Si3Ge2Sn (space group I-4m2), uniaxial strain ε = -2.4% along [001] / LDA (VWN) (remark: doubtful: the gap is so narrow that the bands may be crossed or inverted) / theoretical smallest direct gap: 0.058 eV
ZnSe (space group P3m1), biaxially strained by +3% in the (0001) plane / HSE06 / theoretical smallest direct gap: 2.135 eV; vs measured: unstrained ZnSe (F-43m): band gap = 2.7 eV (bulk)
NaLi3Se2 (space group P-4m2), in the NaLi3S2 lattice / DD-r²SCANH / theoretical smallest direct gap: 4.762 eV
Sb2Te5 (space group Fdd2), in the As2Te5 lattice / PBE0-1/3 / theoretical smallest direct gap: 2.088 eV